Measurements on AlP (F-43m) find a microindentation hardness of 5.5 GPa and a Debye temperature of 687 K (300 K). We ran DFT-PBEsol on cubic aluminum phosphide and found that its Poisson's ratio (Hill average) is 0.276, its Vickers hardness (empirical estimate) is 6.911 GPa, its longitudinal speed of sound in a polycrystal is 7.934 km/s, its transverse speed of sound in a polycrystal is 4.413 km/s and its elastic Debye temperature is 534.8 K.